GaAl5In2Te4S4 (#8) was studied in r²SCAN+D3(BJ), where its mixing enthalpy with respect to P3m1 InGa3Te2S2 and P3m1 InAl3Te2S2 equals 2.552 meV per atom.